| Compound | Symmetry | Theory | Remark | Enthalpy of mixing ΔH_mix from the Cmmm end members Cd3ZnO4 and Mg3ZnO4 [meV atom⁻¹] |
|---|---|---|---|---|
| MgCd2ZnO4 | Cmmm | PBEsol+U | doubtful: it includes the strain energy of another functional's geometry | 87.89 |